First-principles data

CsRuV2O8 (space group C2/m, #12) / r2SCAN / NN V–O separation 1.62 angstrom / NN Ru–O separation 1.92 angstrom / NN Cs–O separation 3.19 angstrom
Ba3Al5 (space group P63/mmc, #194) / r2SCAN / first-neighbor distance r(Al–Al) 2.72 angstrom / NN Ba–Al separation 3.49 angstrom